Relaxed structures from a DFT study of Si3H8 adsorbed on Ni/Si-terminated NiSi(111) precovered with 1.9 dmap per nm²

They can include metastable forms and reference structures, such as a clean host or a free molecule. Learned potentials proposed many of the starting structures, and made any amorphous part.

A slab (C15H44N3Ni56O3Si67), relaxed in rev-vdW-DF2 with the first 68 atoms held:
188
Lattice="12.7812 0 0 -2.3901 12.0786 0 0 0 30" pbc="T T F"
Si 12.391 1.375 6
Si 5.402 4.395 6
Si 11.195 7.415 6
Si 4.207 10.434 6
Ni 7.761 0.351 6.214
Ni 0.773 3.371 6.214
Ni 6.566 6.391 6.214
Ni -0.422 9.41 6.214
Si 2.795 2.331 6.349
Si 8.588 5.351 6.349
Si 1.6 8.37 6.349
Si 7.393 11.39 6.349
Si 8.068 2.721 6.425
Si 1.08 5.741 6.425
Si 6.873 8.76 6.425
Si -0.115 11.78 6.425
Ni 10.09 1.681 6.56
Ni 3.102 4.701 6.56
Ni 8.895 7.721 6.56
Ni 1.907 10.74 6.56
Si 5.46 0.657 6.774
Si 11.253 3.677 6.774
Si 4.265 6.697 6.774
Si 10.058 9.716 6.774
Ni 4.741 2.824 7.511
Ni 10.534 5.844 7.511
Ni 3.546 8.863 7.511
Ni 9.339 11.883 7.511
Ni 1.213 1.257 7.78
Ni 7.007 4.277 7.78
Ni 0.018 7.296 7.78
Ni 5.811 10.316 7.78
Si 7.483 0.404 8.517
Si 0.494 3.424 8.517
Si 6.288 6.443 8.517
Si -0.701 9.463 8.517
Ni 8.646 2.4 8.731
Ni 1.658 5.42 8.731
Ni 7.451 8.439 8.731
Ni 0.463 11.459 8.731
Si 10.668 1.36 8.866
Si 3.16 1.75 8.942
Si 3.68 4.379 8.866
Si 8.953 4.77 8.942
Si 9.473 7.399 8.866
Si 1.965 7.789 8.942
Si 2.485 10.419 8.866
Si 7.758 10.809 8.942
Ni 5.182 0.71 9.077
Ni 10.975 3.73 9.077
Ni 3.987 6.749 9.077
Ni 9.78 9.769 9.077
Si 6.345 2.706 9.291
Si -0.643 5.725 9.291
Si 5.15 8.745 9.291
Si -1.838 11.765 9.291
Ni -0.167 1.853 10.028
Ni 5.627 4.873 10.028
Ni -1.362 7.892 10.028
Ni 4.432 10.912 10.028
Ni 9.087 0.286 10.296
Ni 2.099 3.305 10.296
Ni 7.892 6.325 10.296
Ni 0.903 9.345 10.296
Si 8.368 2.453 11.033
Si 1.38 5.472 11.033
Si 7.173 8.492 11.033
Si 0.185 11.512 11.033
Ni 3.731 1.45 11.243
Ni 9.521 4.467 11.248
Ni 8.337 10.477 11.196
Ni 2.54 7.491 11.256
Si 5.752 0.393 11.414
Si 11.533 3.382 11.426
Si 4.575 6.419 11.421
Si 9.834 6.835 11.443
Si 10.367 9.436 11.425
Si 2.84 9.869 11.43
Si 11.016 0.775 11.485
Si 4.034 3.819 11.485
Ni -0.94 5.74 11.542
Ni -2.132 11.789 11.545
Ni 6.044 2.748 11.561
Ni 4.872 8.791 11.575
Si 1.444 1.712 11.746
Si 7.231 4.739 11.766
Si 0.242 7.756 11.759
Si 6.052 10.795 11.78
Ni 6.531 6.951 12.593
Ni 7.623 0.897 12.701
Ni 0.625 3.944 12.716
Ni -0.559 10 12.762
Ni 9.932 2.31 12.875
Ni 2.952 5.374 12.87
Ni 8.771 8.369 12.868
Ni 1.787 11.422 12.86
Si 3.396 1.395 13.618
Si 9.197 4.366 13.615
Ni 10.382 6.469 13.647
Si 2.184 7.425 13.624
Ni 3.354 9.48 13.613
Si 8.017 10.434 13.562
Ni 11.53 0.435 13.703
Ni 4.548 3.492 13.731
Si -0.336 5.627 13.829
Ni 1.059 1.74 13.921
Si 6.609 2.549 13.871
Ni -0.106 7.802 13.95
Si 5.29 8.408 13.94
Si -1.589 11.654 13.856
Ni 6.866 4.75 13.963
Si 4.917 5.9 13.977
Ni 5.678 10.651 13.959
Si 11.791 2.728 14.115
Si 10.643 8.784 14.082
Si 3.677 11.747 14.143
Si 9.317 0.492 14.317
Si 2.329 3.607 14.253
Si 8.215 6.582 14.251
Si 1.217 9.673 14.253
O 5.674 0.121 15.742
O 11.546 3.252 15.724
O 10.434 9.373 15.682
H 8.378 9.214 15.799
H 2.461 6.027 16.131
H 3.301 9.375 16.215
H 0.883 12.035 16.223
N 2.132 3.946 16.34
H 0.308 2.044 16.375
H 0.311 5.015 16.395
H 3.934 5.054 16.385
N 8.266 6.728 16.39
C 9.272 9.085 16.448
N 1.285 9.968 16.359
H -0.558 10.987 16.434
H 7.798 4.665 16.501
H 9.545 5.032 16.481
H 6.178 6.455 16.526
H 3.811 2.691 16.611
H 10.294 7.19 16.607
H 6.701 8.159 16.567
H -0.347 8.632 16.577
C -0.249 2.948 16.704
C 2.884 5.178 16.685
H 1.273 7.88 16.722
H 5.366 10.611 16.726
C 0.484 11.156 16.741
H 2.237 1.879 16.802
C 0.737 4.12 16.88
C 8.569 5.355 16.874
C 6.942 7.144 16.913
C 9.334 7.623 16.928
C 2.704 10.046 16.857
C 3.36 11.429 16.933
C 2.793 2.799 17.014
C 0.669 8.761 16.973
H 9.164 11.11 17.167
H 5.896 3.632 17.36
C 4.798 11.249 17.422
H 7.694 0.146 17.457
C 9.191 10.092 17.585
H 2.814 12.027 17.689
H 11.08 1.824 17.831
H 2.817 5.356 17.772
H 0.524 11.3 17.837
H 2.711 9.641 17.886
C 11.803 2.633 18.005
H 0.862 4.34 17.957
H 8.591 5.36 17.979
H 6.957 7.119 18.018
H 9.274 7.567 18.032
H 2.825 2.981 18.103
H 0.637 8.892 18.07
H 8.28 9.934 18.183
H 10.066 10.002 18.25
H 11.251 3.519 18.36
H 4.816 10.8 18.429
H 7.655 2.487 18.601
Si 6.29 3.087 18.692
H -0.272 2.322 18.791
H 4.427 7.003 19.007
H 5.314 2.026 19.093
H 3.151 5.425 20.325
H 7.514 5.596 20.256
Si 4.429 6.201 20.27
Si 6.277 4.755 20.352
H 4.449 7.147 21.426
H 6.293 4.106 21.702

A slab (C15H44N3Ni56O3Si67), relaxed in rev-vdW-DF2 with the first 68 atoms held:
188
Lattice="12.7812 0 0 -2.3901 12.0786 0 0 0 30" pbc="T T F"
Si 12.391 1.375 6
Si 5.402 4.395 6
Si 11.195 7.415 6
Si 4.207 10.434 6
Ni 7.761 0.351 6.214
Ni 0.773 3.371 6.214
Ni 6.566 6.391 6.214
Ni -0.422 9.41 6.214
Si 2.795 2.331 6.349
Si 8.588 5.351 6.349
Si 1.6 8.37 6.349
Si 7.393 11.39 6.349
Si 8.068 2.721 6.425
Si 1.08 5.741 6.425
Si 6.873 8.76 6.425
Si -0.115 11.78 6.425
Ni 10.09 1.681 6.56
Ni 3.102 4.701 6.56
Ni 8.895 7.721 6.56
Ni 1.907 10.74 6.56
Si 5.46 0.657 6.774
Si 11.253 3.677 6.774
Si 4.265 6.697 6.774
Si 10.058 9.716 6.774
Ni 4.741 2.824 7.511
Ni 10.534 5.844 7.511
Ni 3.546 8.863 7.511
Ni 9.339 11.883 7.511
Ni 1.213 1.257 7.78
Ni 7.007 4.277 7.78
Ni 0.018 7.296 7.78
Ni 5.811 10.316 7.78
Si 7.483 0.404 8.517
Si 0.494 3.424 8.517
Si 6.288 6.443 8.517
Si -0.701 9.463 8.517
Ni 8.646 2.4 8.731
Ni 1.658 5.42 8.731
Ni 7.451 8.439 8.731
Ni 0.463 11.459 8.731
Si 10.668 1.36 8.866
Si 3.16 1.75 8.942
Si 3.68 4.379 8.866
Si 8.953 4.77 8.942
Si 9.473 7.399 8.866
Si 1.965 7.789 8.942
Si 2.485 10.419 8.866
Si 7.758 10.809 8.942
Ni 5.182 0.71 9.077
Ni 10.975 3.73 9.077
Ni 3.987 6.749 9.077
Ni 9.78 9.769 9.077
Si 6.345 2.706 9.291
Si -0.643 5.725 9.291
Si 5.15 8.745 9.291
Si -1.838 11.765 9.291
Ni -0.167 1.853 10.028
Ni 5.627 4.873 10.028
Ni -1.362 7.892 10.028
Ni 4.432 10.912 10.028
Ni 9.087 0.286 10.296
Ni 2.099 3.305 10.296
Ni 7.892 6.325 10.296
Ni 0.903 9.345 10.296
Si 8.368 2.453 11.033
Si 1.38 5.472 11.033
Si 7.173 8.492 11.033
Si 0.185 11.512 11.033
Ni 3.73 1.45 11.244
Ni 8.338 10.476 11.196
Ni 9.522 4.467 11.252
Ni 2.539 7.492 11.256
Si 5.752 0.393 11.412
Si 11.534 3.382 11.427
Si 4.573 6.419 11.419
Si 9.834 6.835 11.445
Si 10.366 9.435 11.427
Si 2.839 9.87 11.427
Si 11.017 0.774 11.485
Si 4.034 3.818 11.483
Ni -0.94 5.74 11.544
Ni -2.131 11.788 11.547
Ni 6.045 2.748 11.562
Ni 4.871 8.791 11.572
Si 1.443 1.712 11.749
Si 7.232 4.737 11.764
Si 0.24 7.756 11.759
Si 6.054 10.793 11.776
Ni 6.531 6.948 12.589
Ni 7.625 0.894 12.698
Ni 0.624 3.944 12.719
Ni -0.562 9.999 12.765
Ni 9.933 2.31 12.877
Ni 2.952 5.373 12.867
Ni 8.77 8.367 12.87
Ni 1.786 11.421 12.86
Si 3.399 1.395 13.62
Si 9.195 4.363 13.623
Si 2.179 7.42 13.623
Ni 3.351 9.474 13.607
Si 8.02 10.433 13.562
Ni 11.532 0.435 13.703
Ni 4.549 3.489 13.729
Ni 10.373 6.465 13.652
Si -0.345 5.623 13.832
Ni 1.065 1.742 13.925
Si 6.605 2.54 13.873
Ni -0.111 7.798 13.949
Si 5.288 8.404 13.931
Si -1.587 11.655 13.861
Ni 6.863 4.742 13.959
Si 4.916 5.896 13.971
Ni 5.679 10.646 13.952
Si 11.792 2.727 14.121
Si 10.639 8.78 14.087
Si 3.678 11.742 14.135
Si 9.318 0.49 14.315
Si 2.333 3.613 14.254
Si 8.203 6.579 14.253
Si 1.214 9.67 14.252
O 5.685 0.089 15.745
O 11.564 3.236 15.738
O 10.431 9.351 15.692
H 8.374 9.215 15.796
H 2.445 6.057 16.145
H 3.293 9.329 16.189
H 0.933 12.039 16.237
H 0.364 2.05 16.337
N 2.152 3.97 16.344
H 0.315 5.011 16.396
H 3.937 5.104 16.372
N 8.211 6.737 16.394
N 1.29 9.961 16.357
H -0.529 11.02 16.445
H 7.671 4.693 16.525
H 9.431 5 16.523
H 6.114 6.531 16.498
C 9.262 9.073 16.451
H 3.855 2.752 16.623
H 10.25 7.156 16.602
H 6.691 8.218 16.552
H -0.372 8.665 16.592
H 5.39 10.571 16.612
C -0.21 2.933 16.697
C 2.89 5.211 16.687
H 1.231 7.872 16.712
H 2.3 1.902 16.8
C 2.715 10.006 16.842
C 0.517 11.164 16.751
C 0.754 4.122 16.881
C 8.462 5.36 16.899
C 6.894 7.196 16.899
C 9.3 7.608 16.928
C 3.397 11.377 16.919
C 2.832 2.835 17.018
C 0.652 8.766 16.975
H 9.172 11.097 17.174
H 6.218 2.179 17.313
H 7.751 0.061 17.433
C 4.846 11.17 17.361
C 9.186 10.079 17.59
H 2.878 11.969 17.701
H 11.171 1.74 17.819
H 2.841 5.381 17.778
H 0.563 11.3 17.847
H 2.724 9.596 17.869
C 11.872 2.567 18
H 0.872 4.342 17.96
H 8.464 5.377 18.003
H 6.889 7.163 18.003
H 9.245 7.553 18.033
H 2.847 3.015 18.107
H 0.639 8.895 18.073
H 8.269 9.929 18.183
H 10.056 9.978 18.259
H 4.894 10.659 18.336
H 11.3 3.427 18.385
H 5.742 4.202 18.581
Si 6.277 2.805 18.665
H -0.181 2.258 18.767
H 7.696 2.878 19.133
H 3.617 1.419 19.807
H 3.081 10.572 20.12
Si 5.018 1.659 20.288
Si 3.496 11.684 21.027
H 4.988 11.712 21.087
H 4.912 2.553 21.488
H 2.973 11.379 22.393

A slab (C15H44N3Ni56O3Si67), relaxed in rev-vdW-DF2 with the first 68 atoms held:
188
Lattice="12.7812 0 0 -2.3901 12.0786 0 0 0 30" pbc="T T F"
Si 12.391 1.375 6
Si 5.402 4.395 6
Si 11.195 7.415 6
Si 4.207 10.434 6
Ni 7.761 0.351 6.214
Ni 0.773 3.371 6.214
Ni 6.566 6.391 6.214
Ni -0.422 9.41 6.214
Si 2.795 2.331 6.349
Si 8.588 5.351 6.349
Si 1.6 8.37 6.349
Si 7.393 11.39 6.349
Si 8.068 2.721 6.425
Si 1.08 5.741 6.425
Si 6.873 8.76 6.425
Si -0.115 11.78 6.425
Ni 10.09 1.681 6.56
Ni 3.102 4.701 6.56
Ni 8.895 7.721 6.56
Ni 1.907 10.74 6.56
Si 5.46 0.657 6.774
Si 11.253 3.677 6.774
Si 4.265 6.697 6.774
Si 10.058 9.716 6.774
Ni 4.741 2.824 7.511
Ni 10.534 5.844 7.511
Ni 3.546 8.863 7.511
Ni 9.339 11.883 7.511
Ni 1.213 1.257 7.78
Ni 7.007 4.277 7.78
Ni 0.018 7.296 7.78
Ni 5.811 10.316 7.78
Si 7.483 0.404 8.517
Si 0.494 3.424 8.517
Si 6.288 6.443 8.517
Si -0.701 9.463 8.517
Ni 8.646 2.4 8.731
Ni 1.658 5.42 8.731
Ni 7.451 8.439 8.731
Ni 0.463 11.459 8.731
Si 10.668 1.36 8.866
Si 3.16 1.75 8.942
Si 3.68 4.379 8.866
Si 8.953 4.77 8.942
Si 9.473 7.399 8.866
Si 1.965 7.789 8.942
Si 2.485 10.419 8.866
Si 7.758 10.809 8.942
Ni 5.182 0.71 9.077
Ni 10.975 3.73 9.077
Ni 3.987 6.749 9.077
Ni 9.78 9.769 9.077
Si 6.345 2.706 9.291
Si -0.643 5.725 9.291
Si 5.15 8.745 9.291
Si -1.838 11.765 9.291
Ni -0.167 1.853 10.028
Ni 5.627 4.873 10.028
Ni -1.362 7.892 10.028
Ni 4.432 10.912 10.028
Ni 9.087 0.286 10.296
Ni 2.099 3.305 10.296
Ni 7.892 6.325 10.296
Ni 0.903 9.345 10.296
Si 8.368 2.453 11.033
Si 1.38 5.472 11.033
Si 7.173 8.492 11.033
Si 0.185 11.512 11.033
Ni 2.528 7.471 11.232
Ni 8.339 10.465 11.19
Ni 3.704 1.449 11.252
Ni 9.523 4.471 11.281
Si 5.728 0.373 11.402
Si 11.543 3.363 11.419
Si 4.038 3.825 11.435
Si 4.593 6.446 11.416
Si 9.841 6.83 11.396
Si 10.361 9.42 11.424
Si 11.009 0.747 11.534
Ni -0.933 5.726 11.539
Si 2.833 9.835 11.506
Ni 6.049 2.746 11.572
Ni 4.872 8.791 11.578
Ni -2.164 11.775 11.554
Si 1.4 1.742 11.809
Si 7.219 4.754 11.77
Si 6.043 10.785 11.759
Si 0.235 7.76 11.87
Ni 7.684 0.888 12.505
Ni 0.72 3.94 12.632
Ni 6.497 6.984 12.668
Ni -0.514 9.911 12.689
Ni 2.967 5.399 12.793
Ni 8.775 8.351 12.811
Ni 9.928 2.282 12.875
Ni 1.746 11.44 12.857
Si 3.457 1.463 13.627
Ni 4.547 3.505 13.647
Ni 10.313 6.426 13.576
Si 2.272 7.464 13.597
Si 7.951 10.355 13.552
Si -1.23 11.77 13.644
Si 9.142 4.349 13.658
Ni 3.374 9.556 13.737
Si -0.463 5.475 13.848
Ni 11.607 0.388 13.854
Si 6.481 2.363 13.921
Ni 6.829 4.641 13.947
Ni 5.652 10.698 13.934
Si 11.783 2.989 13.979
Si 4.881 5.881 13.976
Si 3.73 11.943 14.033
Ni 1.072 1.885 14.096
Si 10.634 8.722 14.092
Si 9.232 0.527 14.244
Ni -0.085 7.71 14.166
Si 5.304 8.417 14.154
Si 2.405 3.801 14.338
Si 8.143 6.598 14.259
Si 1.189 9.695 14.324
H 9.144 11.904 15.309
O 10.306 9.45 15.579
H 1.108 2.119 15.665
Si -0.09 0.972 15.86
O 8.131 7.092 15.853
O 2.327 4.216 15.971
H 3.161 1.729 16.397
H 1.717 6.633 16.426
H 8.418 2.319 16.506
H 4.322 3.952 16.479
H 10.928 6.195 16.477
H 5.471 6.274 16.478
N -0.19 7.528 16.498
N 5.65 8.358 16.538
H 7.554 9.262 16.486
H 7.28 4.595 16.64
H -0.251 5.427 16.564
H 3.941 9.6 16.55
H 6.175 10.386 16.575
H -1.621 12.039 16.56
H 3.636 7.848 16.714
H 1.692 8.417 16.681
H 5.447 0.998 16.934
C 3.325 3.825 16.946
C -0.85 6.279 16.915
C 1.21 7.464 16.936
C 10.509 8.921 16.892
C 6.571 9.427 16.942
H -0.237 9.589 16.885
H 9.949 7.974 16.964
C 4.297 8.667 17.012
C 7.509 6.709 17.068
C 6.02 7.029 17.071
C -0.8 8.685 17.18
C 3.116 2.353 17.323
H 5.777 2.683 17.43
H 8.82 5.025 17.429
C 7.742 5.243 17.405
H 11.756 3.575 17.543
Si 11.491 2.103 17.551
H 9.019 10.346 17.585
Si 9.172 1.755 17.666
H 2.093 2.255 17.729
H 8.864 0.299 17.808
C 5.399 1.715 17.789
H 7.999 7.329 17.845
H 3.399 5.777 17.891
C 9.962 9.903 17.93
H -0.913 6.23 18.022
H 1.269 7.309 18.033
H 6.659 9.472 18.045
H 1.14 11.865 18.046
H 5.668 6.947 18.12
H 4.286 8.767 18.116
H -2.11 10.721 18.118
C 3.195 4.732 18.156
N 4.049 1.849 18.322
H -0.676 8.548 18.276
H 7.314 4.993 18.388
H 6.072 1.357 18.582
H 2.174 4.667 18.567
C 3.586 0.569 18.841
H 12.035 1.599 18.863
H 8.677 2.428 18.916
H 3.902 4.41 18.934
H 9.777 9.38 18.881
H 2.585 0.683 19.282
H 4.276 0.215 19.622

A slab (C15H44N3Ni56O3Si67), relaxed in rev-vdW-DF2 with the first 68 atoms held:
188
Lattice="12.7812 0 0 -2.3901 12.0786 0 0 0 30" pbc="T T F"
Si 12.391 1.375 6
Si 5.402 4.395 6
Si 11.195 7.415 6
Si 4.207 10.434 6
Ni 7.761 0.351 6.214
Ni 0.773 3.371 6.214
Ni 6.566 6.391 6.214
Ni -0.422 9.41 6.214
Si 2.795 2.331 6.349
Si 8.588 5.351 6.349
Si 1.6 8.37 6.349
Si 7.393 11.39 6.349
Si 8.068 2.721 6.425
Si 1.08 5.741 6.425
Si 6.873 8.76 6.425
Si -0.115 11.78 6.425
Ni 10.09 1.681 6.56
Ni 3.102 4.701 6.56
Ni 8.895 7.721 6.56
Ni 1.907 10.74 6.56
Si 5.46 0.657 6.774
Si 11.253 3.677 6.774
Si 4.265 6.697 6.774
Si 10.058 9.716 6.774
Ni 4.741 2.824 7.511
Ni 10.534 5.844 7.511
Ni 3.546 8.863 7.511
Ni 9.339 11.883 7.511
Ni 1.213 1.257 7.78
Ni 7.007 4.277 7.78
Ni 0.018 7.296 7.78
Ni 5.811 10.316 7.78
Si 7.483 0.404 8.517
Si 0.494 3.424 8.517
Si 6.288 6.443 8.517
Si -0.701 9.463 8.517
Ni 8.646 2.4 8.731
Ni 1.658 5.42 8.731
Ni 7.451 8.439 8.731
Ni 0.463 11.459 8.731
Si 10.668 1.36 8.866
Si 3.16 1.75 8.942
Si 3.68 4.379 8.866
Si 8.953 4.77 8.942
Si 9.473 7.399 8.866
Si 1.965 7.789 8.942
Si 2.485 10.419 8.866
Si 7.758 10.809 8.942
Ni 5.182 0.71 9.077
Ni 10.975 3.73 9.077
Ni 3.987 6.749 9.077
Ni 9.78 9.769 9.077
Si 6.345 2.706 9.291
Si -0.643 5.725 9.291
Si 5.15 8.745 9.291
Si -1.838 11.765 9.291
Ni -0.167 1.853 10.028
Ni 5.627 4.873 10.028
Ni -1.362 7.892 10.028
Ni 4.432 10.912 10.028
Ni 9.087 0.286 10.296
Ni 2.099 3.305 10.296
Ni 7.892 6.325 10.296
Ni 0.903 9.345 10.296
Si 8.368 2.453 11.033
Si 1.38 5.472 11.033
Si 7.173 8.492 11.033
Si 0.185 11.512 11.033
Ni 3.736 1.448 11.239
Ni 9.513 4.473 11.256
Ni 2.548 7.473 11.275
Ni 8.352 10.501 11.252
Si 5.751 0.368 11.404
Si 11.539 3.389 11.42
Si 4.04 3.824 11.435
Si 9.816 6.85 11.434
Si 10.364 9.434 11.421
Si 2.872 9.814 11.431
Si 11.028 0.794 11.47
Ni 6.045 2.724 11.536
Ni -0.951 5.744 11.543
Si 4.576 6.418 11.476
Ni 4.895 8.75 11.577
Ni -2.119 11.804 11.604
Si 1.448 1.708 11.726
Si 6.068 10.757 11.697
Si 7.211 4.753 11.754
Si 0.248 7.742 11.829
Ni 0.714 3.893 12.59
Ni -0.464 9.931 12.579
Ni 7.608 0.922 12.668
Ni 1.78 11.354 12.773
Ni 9.925 2.338 12.862
Ni 2.928 5.289 12.892
Ni 8.738 8.38 12.902
Ni 6.331 7.027 12.954
Si 3.376 1.251 13.589
Ni 4.529 3.362 13.625
Si 9.142 4.383 13.615
Ni 10.318 6.455 13.605
Si 2.211 7.392 13.643
Si 7.917 10.42 13.623
Ni 11.473 0.41 13.695
Ni 3.378 9.416 13.657
Si 6.607 2.549 13.82
Ni 5.601 10.756 13.816
Ni 1.013 1.528 13.882
Si 11.902 2.8 13.94
Ni 6.818 4.726 13.923
Si -0.472 5.426 13.866
Si 10.732 8.855 13.958
Si -1.75 11.36 13.977
Si 4.762 5.678 14.136
Ni -0.092 7.718 14.124
Si 3.591 11.713 14.081
Si 9.267 0.545 14.212
Si 2.344 3.396 14.22
Si 8.154 6.573 14.28
Si 5.408 8.595 14.338
Si 1.172 9.713 14.279
O 5.735 0.201 15.666
H 1.034 10.305 15.663
O 4.527 6.035 15.79
H 2.48 5.883 15.934
O 5.723 8.771 15.997
H 9.461 2.93 16.123
N 9.098 0.848 16.277
H 10.917 1.922 16.323
N 2.302 3.363 16.328
H 10.15 5.623 16.275
H 1.681 1.33 16.409
H 3.455 1.569 16.4
H 7.293 1.946 16.382
H 4.357 3.731 16.445
N 8.265 6.608 16.385
H 10.224 7.394 16.392
Si 0.031 8.008 16.387
H 8.215 8.717 16.436
H 4.823 11.03 16.415
H 0.206 3.216 16.48
C 3.382 5.664 16.546
C 9.876 2.059 16.647
H 0.821 4.885 16.571
H 6.545 5.351 16.606
H 6.849 10.836 16.617
H 8.409 11.705 16.57
H 8.12 4.525 16.652
C 4.302 11.97 16.682
C 7.711 1.035 16.844
C 2.5 1.957 16.786
C 9.701 6.502 16.754
C 1.011 3.85 16.877
C 3.437 4.161 16.872
C 7.367 11.755 16.917
C 7.577 5.424 16.968
C 7.771 7.884 17.005
H 1.394 8.277 16.971
H 5.778 7.061 17.115
C 6.256 8.046 17.094
H -0.375 6.756 17.157
H 10.201 9.916 17.196
H 3.356 7.563 17.575
Si -1.157 9.661 17.616
H -0.494 11.009 17.635
H 9.835 2.204 17.74
C 3.331 6.494 17.819
H 2.767 10.968 17.818
H 7.864 1.235 17.921
H 2.512 1.946 17.89
H 9.79 6.437 17.851
H 1.034 3.788 17.979
H 3.447 4.003 17.967
H 8.194 7.909 18.026
C 3.518 11.757 17.973
H 7.339 11.879 18.013
H 7.599 5.501 18.07
H 5.382 0.604 18.258
H 2.398 6.292 18.367
C 5.894 8.78 18.387
H 4.827 9.037 18.385
H 4.18 6.248 18.479
H 6.476 9.704 18.51
H 4.183 11.462 18.799
H 6.096 8.136 19.256
H 10.621 7.716 19.946
Si -1.3 8.943 19.85
H 0.044 8.571 20.395
H -1.896 9.95 20.789

A slab (C15H44N3Ni56O3Si67), relaxed in rev-vdW-DF2 with the first 68 atoms held:
188
Lattice="12.7812 0 0 -2.3901 12.0786 0 0 0 30" pbc="T T F"
Si 12.391 1.375 6
Si 5.402 4.395 6
Si 11.195 7.415 6
Si 4.207 10.434 6
Ni 7.761 0.351 6.214
Ni 0.773 3.371 6.214
Ni 6.566 6.391 6.214
Ni -0.422 9.41 6.214
Si 2.795 2.331 6.349
Si 8.588 5.351 6.349
Si 1.6 8.37 6.349
Si 7.393 11.39 6.349
Si 8.068 2.721 6.425
Si 1.08 5.741 6.425
Si 6.873 8.76 6.425
Si -0.115 11.78 6.425
Ni 10.09 1.681 6.56
Ni 3.102 4.701 6.56
Ni 8.895 7.721 6.56
Ni 1.907 10.74 6.56
Si 5.46 0.657 6.774
Si 11.253 3.677 6.774
Si 4.265 6.697 6.774
Si 10.058 9.716 6.774
Ni 4.741 2.824 7.511
Ni 10.534 5.844 7.511
Ni 3.546 8.863 7.511
Ni 9.339 11.883 7.511
Ni 1.213 1.257 7.78
Ni 7.007 4.277 7.78
Ni 0.018 7.296 7.78
Ni 5.811 10.316 7.78
Si 7.483 0.404 8.517
Si 0.494 3.424 8.517
Si 6.288 6.443 8.517
Si -0.701 9.463 8.517
Ni 8.646 2.4 8.731
Ni 1.658 5.42 8.731
Ni 7.451 8.439 8.731
Ni 0.463 11.459 8.731
Si 10.668 1.36 8.866
Si 3.16 1.75 8.942
Si 3.68 4.379 8.866
Si 8.953 4.77 8.942
Si 9.473 7.399 8.866
Si 1.965 7.789 8.942
Si 2.485 10.419 8.866
Si 7.758 10.809 8.942
Ni 5.182 0.71 9.077
Ni 10.975 3.73 9.077
Ni 3.987 6.749 9.077
Ni 9.78 9.769 9.077
Si 6.345 2.706 9.291
Si -0.643 5.725 9.291
Si 5.15 8.745 9.291
Si -1.838 11.765 9.291
Ni -0.167 1.853 10.028
Ni 5.627 4.873 10.028
Ni -1.362 7.892 10.028
Ni 4.432 10.912 10.028
Ni 9.087 0.286 10.296
Ni 2.099 3.305 10.296
Ni 7.892 6.325 10.296
Ni 0.903 9.345 10.296
Si 8.368 2.453 11.033
Si 1.38 5.472 11.033
Si 7.173 8.492 11.033
Si 0.185 11.512 11.033
Ni 3.746 1.417 11.234
Ni 9.527 4.457 11.241
Ni 2.526 7.488 11.266
Ni 8.333 10.5 11.275
Si 5.77 0.368 11.435
Si 11.533 3.377 11.418
Si 4.534 6.396 11.418
Si 10.369 9.437 11.448
Si 2.857 9.84 11.438
Si 11.037 0.775 11.457
Si 4.044 3.776 11.478
Si 9.834 6.829 11.456
Ni 6.069 2.725 11.581
Ni -0.938 5.753 11.572
Ni 4.874 8.762 11.573
Ni -2.109 11.794 11.589
Si 7.241 4.723 11.706
Si 6.028 10.78 11.748
Si 1.452 1.717 11.76
Si 0.226 7.77 11.767
Ni 0.69 3.895 12.549
Ni 6.471 6.918 12.576
Ni 7.674 0.917 12.657
Ni -0.507 9.983 12.694
Ni 9.933 2.316 12.844
Ni 2.926 5.307 12.832
Ni 8.726 8.352 12.846
Ni 1.753 11.361 12.832
Si 3.408 1.318 13.627
Si 9.152 4.362 13.614
Si 2.185 7.36 13.648
Ni 3.342 9.449 13.635
Si 7.981 10.411 13.646
Ni 11.491 0.428 13.684
Ni 4.502 3.42 13.721
Ni 10.278 6.454 13.682
Ni 6.791 4.583 13.825
Ni 1.03 1.569 13.922
Si -0.575 5.331 13.923
Ni -0.164 7.603 13.934
Ni 5.637 10.629 13.906
Si 11.876 2.796 13.996
Si 4.858 5.815 13.964
Si 5.253 8.339 14.006
Si 10.666 8.821 13.987
Si 3.683 11.838 13.973
Si 6.432 2.319 14.13
Si 2.283 3.476 14.233
Si 8.059 6.555 14.214
Si -1.807 11.374 14.156
Si 9.289 0.546 14.263
Si 1.161 9.575 14.252
O 7.652 6.614 15.832
O 8.989 0.738 15.908
O 1.144 9.726 15.922
H 8.517 3.687 16.067
H 0.675 11.731 16.145
H 1.984 5.516 16.218
H 7.923 8.611 16.3
H 6.391 4.604 16.426
H 10.26 2.278 16.469
N 6.853 2.541 16.506
H 4.979 3.518 16.537
H 9.552 9.809 16.465
H 4.691 10.3 16.545
H 8.853 11.452 16.452
H -0.112 1.271 16.644
N -1.825 11.358 16.557
H 3.308 8.361 16.695
C 0.648 10.79 16.732
H 1.645 1.088 16.783
C 9.316 1.797 16.804
C 8.253 2.914 16.809
H 0.09 4.054 16.787
C 7.79 7.64 16.815
H -1.022 9.447 16.819
H 6.943 0.467 16.888
H 5.307 1.189 16.877
C 6.007 3.684 16.889
N 5.401 8.362 16.912
H 6.432 10.205 16.862
C 9.635 10.818 16.891
H 4.046 6.759 16.969
C 0.683 0.648 17.078
H 9.899 7.241 17.064
C -0.801 10.475 17.144
C 6.352 1.339 17.185
C 5.454 9.796 17.157
Si 1.197 4.904 17.335
C 4.089 7.822 17.253
C 6.487 7.671 17.611
H 2.602 11.039 17.626
C 8.996 7.324 17.688
H 8.285 3.404 17.803
H 6.19 6.625 17.79
H -0.586 7.521 17.823
C 1.561 10.907 17.946
H 3.215 2.457 18.034
H 6.012 3.799 17.991
H 9.503 10.761 17.99
H 10.351 0.464 18.17
H 0.598 0.646 18.183
C 9.544 1.206 18.194
H 8.847 6.36 18.202
H 5.277 10.033 18.232
H -0.908 10.506 18.249
H 6.38 1.462 18.285
H 3.872 7.913 18.341
H 9.159 8.102 18.449
H 8.638 0.715 18.577
Si 0.257 6.609 18.646
H 6.661 8.139 18.607
H 1.5 9.99 18.553
H 1.266 11.764 18.572
Si 2.571 3.613 18.731
H 9.832 2.002 18.899
H 3.66 4.457 19.317
H 1.327 7.422 19.305
H -0.601 6.023 19.725
H 1.762 3.063 19.865
